Calculated properties

With r2SCAN, we obtain for Au5In (space group P2/m) an atomic volume of 18.1 A^3/atom. Calculations on MgSO4 (space group Pmn21) with WC yield a calculated max. energy gap near E_F of 5.745 eV and a calculated occupied-unoccupied gap of 5.745 eV. Calculations on a neutral V(Cl) center in Cl2H3Rb5 (space group C2/m) (30 atoms per supercell) with LDA (remark: doubtful: the moment doesn't fit the electron count, so bands are partly filled on this k-mesh) yield a net μ_spin per cell of 0.753 μB and a maximum site-projected spin moment of 0.152 μB. Calculations on a Ge(As) center (site 1 of 2) in AsRuSe (space group P2_1) (1/12 substitution) with r2SCAN+D3(BJ)-ATM (remark: doubtful: it includes the strain energy of another functional's geometry) yield a substitutional energy of 0.98 eV. With r2SCAN, we obtain for a (110)-oriented surface of CrRu4Ti3 (space group P4/mmm) (4.3-Å-thick slab) (remark: doubtful) an E_vac − E_F of 4.37 eV. With r2SCAN, we obtain for a neutral Al(Co) center in Al2Co2Ti (space group I4/mmm) (25 atoms per supercell) an average displacement of first-nearest-neighbor atoms away from the defect site of 0.036 Å and a maximum change in position of a host atom of 0.076 Å. With HSE06, we obtain for a slab cut parallel to the (001) plane of CrPd4 (roughly 8 angstroms thick) (remark: not the ground state) an average DOS within approximately ±0.2 eV of the Fermi level of 0.399 states/eV per atom, an electron spin polarization in an energy window around E_F of 54.80 % and a maximum site-projected spin moment of 3.733 μB. Calculations on a (100)-oriented surface of CaCu2GeSe4 (space group I-42m) (6.1-Å-thick slab) with HSE06 yield a VBM depth below vacuum of 5.50 eV.